Task: estimate the HSEsol result for the (100) facet of magnesium zinc selenide (MgZnSe2) in Pmn21, no. 31 (8.2 Å film).
Answer: E_vac − E_VBM 6.65 eV

Task: estimate the HSE06 result for the (10-10) surface of AlSiO3 in P-31m (12.3 Å film).
Answer: E_vac − E_VBM 6.69 eV

Q: What does LDA give for a sheet of Ga6Se5S in Cm (2 layers) (remark: doubtful)?
A: The E_vac − E_VBM is 5.78 eV.

Task: estimate the r²SCAN+D3(BJ) result for the (110) facet of yttrium copper oxide (Y3CuO6) in P-1, no. 2 (5.8 Å film).
Answer: E_vac − E_VBM 5.84 eV

Task: estimate the GGA-PBEsol result for the (100) facet of indium gallium arsenide (InGa2As3) in C2, no. 5 (12.3 Å film).
Answer: E_vac − E_VBM 4.85 eV

Task: estimate the r²SCAN+rVV10 result for the (110) facet of cesium lithium iron chloride (Cs2LiFeCl6) in Fm-3m, no. 225 (14.1 Å film) (remark: not the ground state).
Answer: E_vac − E_VBM 6.87 eV

Q: What does HSE06+D3(BJ) give for a two-dimensional crystal of AsP in R-3m, no. 166 (2 layers)?
A: The E_vac − E_VBM is 6.14 eV.

Task: estimate the HISS result for the (110) surface of Nb2Te3 in P21/m (9.5 Å film).
Answer: E_vac − E_VBM 4.20 eV

Q: What does GGA-PBEsol give for the (001) surface of BaCu2S2 in Pnma (10.2 Å film)?
A: The E_vac − E_VBM is 2.71 eV.

Q: What does BEEF-vdW give for the (010) facet of tin sulfide (Sn5S6) in C2/m, no. 12 (11.2 Å film)?
A: The E_vac − E_VBM is 5.21 eV.

Q: What does r²SCAN give for the (110) facet of magnesium copper tin selenide (MgCu2SnSe4) in Pmn21, no. 31 (10.6 Å film)?
A: The E_vac − E_VBM is 4.96 eV.

Task: estimate the r²SCAN+SOC result for a CmCl3(0001) slab in P63/m, no. 176 (4.1 Å film).
Answer: E_vac − E_VBM 7.54 eV

Task: estimate the r²SCAN result for a two-dimensional crystal of manganese nickel oxide (Mn2NiO8) in P-3, no. 147 (3 layers).
Answer: E_vac − E_VBM 8.14 eV

Task: estimate the AM05 result for a MgSSe2Zn2(11-20) slab in P3m1, no. 156 (6.0 Å film).
Answer: E_vac − E_VBM 5.65 eV

Task: estimate the HISS+SOC result for the (110) surface of Ba2CdTeO6 in Fm-3m (8.8 Å film).
Answer: E_vac − E_VBM 7.29 eV

Q: What does HSE06 give for the (010) surface of Hg5Se3Te2 in Imm2 (11.1 Å film)?
A: The E_vac − E_VBM is 5.47 eV.

Q: What does r²SCAN give for the (100) surface of TlSe-type InGaTe2 in I4/mcm (12.4 Å film)?
A: The E_vac − E_VBM is 5.22 eV.

Task: estimate the r²SCAN result for the (001) surface of LiCaSb in Pnma (12.3 Å film).
Answer: E_vac − E_VBM 2.91 eV

Task: estimate the r²SCAN result for the (100) surface of ScAlN2 in P4/nmm (12.3 Å film).
Answer: E_vac − E_VBM 4.00 eV

Q: What does r²SCAN+D3(BJ) give for a two-dimensional crystal of Bi2BrClO2 in P4mm, no. 99 (2 layers) (remark: doubtful)?
A: The E_vac − E_VBM is 7.47 eV.

Q: What does GGA-PBEsol give for the (010) facet of cadmium zinc telluride (CdZn4Te5) in Cm, no. 8 (6.5 Å film)?
A: The E_vac − E_VBM is 5.22 eV.

Q: What does HSE06 give for the (001) facet of strontium calcium oxide (Sr4CaO5) in I4/m, no. 87 (5.1 Å film)?
A: The E_vac − E_VBM is 4.29 eV.

Task: estimate the HSE06 result for a KRbS4Sb2(100) slab in C2, no. 5 (15.2 Å film).
Answer: E_vac − E_VBM 5.02 eV

Task: estimate the vdW-DF3-opt2 result for the (001) surface of Na2HgF4 in C2/m (10.2 Å film).
Answer: E_vac − E_VBM 6.74 eV